DFT results

Hf5TaC6 in C2/m
functional: PET-OMAD-S (machine-learned potential)
softest optical mode frequency at q = 0 (negative if unstable): 128.0 cm-1

Y5ScSb6 in C2/m
functional: PBEsol
formation energy from the elements: -1.15 eV/atom

Al3Y3AgCuIn in P-6
functional: PBEsol
cell volume per atom: 20.5 Å³/atom

WMoSSe3 in P21/m, at 1.5 GPa
functional: GFN1-xTB (tight binding)
directional harmonic mean hole mass ⟨1/mh*⟩⁻¹: 0.787 m_e

Co3Zn2Sn in P-3m1
functional: PET-OMat-S (machine-learned potential)
formation energy from the elements: -0.02 eV/atom

CaMg5Se6 in C2/m, biaxial ε∥ = +0.8%, (100) plane
functional: r2SCAN
electron band mass: 0.36 m_e

TaWCo4Al2 in P4/mmm
functional: WC
magnetic moment per atom: 0.48 μB/atom

KYbBr3 in Pm-3m, biaxial ε∥ = +1.5%, (111) plane
functional: HSE06
remark: doubtful: two programs disagree under PBEsol; 4f levels left out
calculated electronic band gap: 5.03 eV

Sc6WO12 in R-3, +2% uniaxial strain along [1-100]
functional: revTPSS
calculated electronic band gap: 3.27 eV

NaTlO in Pmmn
functional: PBEsol
cell volume per atom: 19.5 Å³/atom

Ti2W2SSe7 in P3m1
functional: r2SCAN+D3(BJ)
mass density: 6.947 g cm⁻³
mean nearest-neighbour (NN) spacing: 2.522 Å
a-axis length: 3.362 Å
c-axis lattice parameter: 25.60 Å
average W-site bond length (6 nearest neighbors): 2.520 Å

FeAgCu2 in I-4m2
functional: PBEsol
mean density of states in a window of roughly ±0.2 eV centred on EF: 0.803 states/eV per atom
mean Fermi speed: 3.205 10⁵ m/s
spin polarisation near the Fermi level: -63.96 %
maximum local spin moment: 2.810 μ_B
E_MCA (positive: easy axis, negative: easy plane): 0.130 meV/atom
magneto-crystalline anisotropy energy (MAE) per volume (positive values favour an easy axis): 1.623 MJ/m³